Simulation summary

MACE-MPA-0 (machine-learned potential) run on Ga2TeSe, freestanding sheet, biaxial in-plane strain ε = +2% finished: lowest optical phonon at the zone centre (negative if imaginary) = 47.16 cm⁻¹
DFT (LDA) run on hcp silver [#194], biaxially strained by +2.4% in the (10-10) plane finished: lowest optical phonon at the zone centre (negative if imaginary) = 60.03 cm⁻¹
DFT-PBEsol run on L12 Ir3Sc [#221] finished: lowest optical phonon at the zone centre (negative if imaginary) = 130.6 cm⁻¹
MACE-MPA-0 (machine-learned potential) run on ReMoS4, freestanding sheet finished: lowest optical phonon at the zone centre (negative if imaginary) = 122.9 cm⁻¹
DFT-PBEsol run on ScGaO3 [#155] finished: lowest optical phonon at the zone centre (negative if imaginary) = 170.8 cm⁻¹, mean electronic relative permittivity = 4.646, long-wavelength refractive index (mean over directions) = 2.155, birefringence (extraordinary less ordinary index) = -0.075
SevenNet-0 (machine-learned potential) run on B1 hafnium carbide, biaxially strained by -1% in the (001) plane finished: lowest optical phonon at the zone centre (negative if imaginary) = 347.2 cm⁻¹
DFT-PBEsol run on AgK5Se3 [#189], biaxially strained by +0.75% in the (0001) plane finished: lowest optical phonon at the zone centre (negative if imaginary) = 31.78 cm⁻¹
DFT-PBEsol run on MgNa2Se2 [#72] finished: lowest optical phonon at the zone centre (negative if imaginary) = 31.21 cm⁻¹, mean electronic relative permittivity = 4.424, long-wavelength refractive index (mean over directions) = 2.103
DFT-PBEsol run on AlGaNP [#156], at p = 3 GPa finished: lowest optical phonon at the zone centre (negative if imaginary) = 62.34 cm⁻¹
SevenNet-0 (machine-learned potential) run on Sr2ZrSnO6 [P4mm] finished: lowest optical phonon at the zone centre (negative if imaginary) = 28.23 cm⁻¹
PET-MAD-S 1.6 (machine-learned potential) run on arsenic triselenide, freestanding sheet, uniaxial Δa/a0 = +1.6%, with a the shortest lattice vector (remark: doubtful: it relaxed to a cell whose proportions differ from the given one's by over 8%) finished: lowest optical phonon at the zone centre (negative if imaginary) = 22.90 cm⁻¹
DFT-PBEsol run on GeBiScTe4, sheet finished: lowest optical phonon at the zone centre (negative if imaginary) = 34.72 cm⁻¹